DFT results

Q: What does GGA-PBEsol give for Co (#194) (in tension along [2-1-10], other stresses relaxed)?
A: The smallest Christoffel matrix eigenvalue ρv² over all directions at 7.5% tensile strain is 19.1 GPa.

Task: estimate the r²SCAN result for MoP (P-6m2) (WC-type structure, in shear on (0001) along [2-1-10], other stresses relaxed) (remark: past the first instability in r2SCAN).
Answer: minimum eigenvalue of the acoustic tensor at 24.5% shear strain -90.0 GPa

Task: estimate the r²SCAN result for TiAl (#123) (L10 structure, in uniaxial strain normal to (110), lateral lattice held) (remark: past the first instability in r2SCAN).
Answer: smallest Christoffel matrix eigenvalue ρv² over all directions at 12% tensile strain 17.3 GPa and smallest Christoffel matrix eigenvalue ρv² over all directions at 21% tensile strain -5.7 GPa

Q: What does r²SCAN give for BAs (#216) (in hydrostatic tension)?
A: The stiffness of the softest long-wavelength acoustic mode at 12% mean linear strain is 51.4 GPa.